## Hg₂Mg₂Li (P4/mbm, no. 127)
r2SCAN results
spectral width of the hyperbolic region: 0.00 eV
CIE 1976 a,b chroma: 3
L*: 90
a* (redness/greenness): 2
CIELAB b*: 3
smallest eigenvalue of the plasma frequency tensor: 5.91 eV

## Sc2Ru2Rh4C (I4/mmm)
r2SCAN results
spectral width of the hyperbolic region: 0.00 eV
CIE 1976 a,b chroma: 6
L*: 75
a* (redness/greenness): 4
CIELAB b*: -4
smallest eigenvalue of the plasma frequency tensor: 4.93 eV